DFT results

Formula, Space group, Method, Result
MgBeSi2P4, I-4, HSE06, calculated band gap 1.96 eV
Th2SI2, "R-3m, rhombohedral", r2SCAN, width of the hyperbolic range of photon energy 0.72 eV; chroma C* 7; lightness L* 61; redness a* 6; yellowness b* 3; least plasma energy over polarisations 0.47 eV